Calculated properties

Q: What does r²SCAN give for Cd_Al at the Sb core of the 30° Shockley partial dislocation in cubic AlSb (F-43m) (Burgers vector 1/6⟨112⟩, line along ⟨110⟩, glide plane (111), core structure: glide set, with its core atoms paired along the line, one defect per 17.5 Å of line)?
A: The d_NN(Cd) at the dislocation core, q = -1 is 2.79 Å, the q_Löwdin(Cd) at the dislocation core, defect charge q = -1 is 1.19 e, the distance of the lowest-energy site from the dislocation core centre, charge state -1 is 2.4 Å and the ΔV/V (Voronoi) of its most favorable site in the clean core (q = -1) is 6.5 %.